Within B2GP-PLYP-D3(BJ)//ωB97X-D3(BJ), Zn⁺ production in the gas phase through e⁻ + ZnO → Zn⁺ + O + 2e⁻ (remark: not checked against measurements; the neutral has a lower form) is found to have a thermochemical threshold energy at 0 K of 10.34 eV.
the gas-phase dissociative electron attachment e⁻ + Ag(allyl) → Ag⁻ + allyl was studied in r²SCAN-D4//ωB97X-D3(BJ) (remark: not checked against measurements), where its thermochemical threshold energy at 0 K equals -0.06 eV.
the gas-phase dissociative ionization e⁻ + SnF4(NMe3) → SnF3(NMe3) + F⁺ + 2 e⁻ was studied in B2GP-PLYP-D3(BJ)//ωB97X-D3(BJ) (remark: not checked against measurements), where its thermochemical threshold energy at 0 K equals 22.15 eV.
the gas-phase dissociative ionization e⁻ + Os(OH)2 → Os(OH)⁺ + OH + 2 e⁻ was studied in ωB97M-V//ωB97X-D3(BJ) (remark: not checked against measurements; a ground state's spin is unsure), where its thermochemical threshold energy at 0 K equals 12.71 eV.
Within PBE0-D3(BJ)//ωB97X-D3(BJ), the gas-phase DEA channel CHF=CF + e⁻ → C2HF⁻ + F (parent molecule: 1,2-difluorovinyl radical) (remark: not checked against measurements) is found to have a thermochemical threshold energy at 0 K of 2.74 eV.
the gas-phase dissociative electron attachment e⁻ + HfMeF2 → HfMeF + F⁻ was studied in r²SCAN-D4//ωB97X-D3(BJ) (remark: not checked against measurements; the spin-orbit correction may lower a closed shell slightly too much), where its thermochemical threshold energy at 0 K equals 3.73 eV.
Within B2GP-PLYP-D3(BJ)//ωB97X-D3(BJ), the gas-phase dissociative electron attachment e⁻ + MoO(Me-amd) → Mo(Me-amd)⁻ + O (Me-amd: N,N'-dimethylacetamidinato) (remark: not checked against measurements; a ground state's spin is unsure) is found to have a thermochemical threshold energy at 0 K of 7.00 eV.
the gas-phase dissociative ionization e⁻ + Sn(CH2Ph)Cl3 → Sn(CH2Ph)Cl2⁺ + Cl + 2 e⁻ was studied in ωB97M-V//ωB97X-D3(BJ) (remark: not checked against measurements), where its thermochemical threshold energy at 0 K equals 11.18 eV.
Within B2GP-PLYP-D3(BJ)//ωB97X-D3(BJ), the reaction WHF5(g) + e⁻ → WHF4⁺(g) + F(g) + 2e⁻ (remark: not checked against measurements) is found to have a thermochemical threshold energy at 0 K of 13.22 eV.
Within r²SCAN-D4//ωB97X-D3(BJ), the gas-phase dissociative electron attachment e⁻ + WCp2H2 → WCpH2 + Cp⁻ (remark: not checked against measurements; a ground state's spin is unsure) is found to have a thermochemical threshold energy at 0 K of 3.62 eV.
Within B2GP-PLYP-D3(BJ)//ωB97X-D3(BJ), the gas-phase ion-pair formation e⁻ + IrOF → IrO⁺ + F⁻ + e⁻ (remark: not checked against measurements) is found to have a thermochemical threshold energy at 0 K of 11.46 eV.
Zr⁺ production in the gas phase through e⁻ + ZrO → Zr⁺ + O + 2e⁻ was studied in PBE0-D3(BJ)//ωB97X-D3(BJ) (remark: not checked against measurements; a ground state's spin is unsure; an atom's spin-orbit lowering may be too small), where its thermochemical threshold energy at 0 K equals 14.08 eV.
the gas-phase ion-pair formation e⁻ + SnH2Ph → SnH2⁺ (as loosely held pieces) + Ph⁻ + e⁻ was studied in r²SCAN-D4//ωB97X-D3(BJ) (remark: not checked against measurements), where its thermochemical threshold energy at 0 K equals 9.07 eV.
Within B2GP-PLYP-D3(BJ)//ωB97X-D3(BJ), the gas-phase dissociative ionization e⁻ + HfCl2(OtBu) → HfCl2⁺ + OtBu + 2 e⁻ (remark: not checked against measurements) is found to have a thermochemical threshold energy at 0 K of 13.02 eV.
neutral loss of OH on electron ionization of gaseous IrO2(OH) (products: IrO2⁺ + OH + 2 e⁻) was studied in r²SCAN-D4//ωB97X-D3(BJ) (remark: not checked against measurements), where its thermochemical threshold energy at 0 K equals 14.26 eV.
Within PBE0-D3(BJ)//ωB97X-D3(BJ), the electron-attachment-induced fragmentation of vapor-phase InBr3(C2H4) into InBr2(C2H4)⁻ and neutral Br (remark: not checked against measurements) is found to have a thermochemical threshold energy at 0 K of 0.26 eV.